Calculated properties

Compound & Space group & System & Functional & Calculated band-gap energy [eV] \\
\hline
MoIr$_{2}$ intermetallic & No. 62 & - & HSEsol & 0.00 \\
RhAs (rhodium arsenide) & - & (100) film, thickness ≈ 11 Å & SOGGA & 0.00 \\